DFT results

W substitutional at the Mo site of freestanding single-layer 2H-MoTe₂
functional: r2SCAN+rVV10
remark: not checked against measurements
E_form (neutral) relative to body-centered cubic W and Mo: 0.66 eV

α-As₂Se₃, point defect Y_{As}, Wyckoff 4e, CN = 3 (Se), ⟨d⟩ = 2.42 Å, μ = μ(pure element) for each species
functional: r2SCAN+rVV10 with HSE06 band edges
remark: not converged with the cell's size; not checked against measurements
midgap formation energy: -3.95 eV
thermodynamically stable charge state at EF = E_VBM + Eg/2: 0.00 e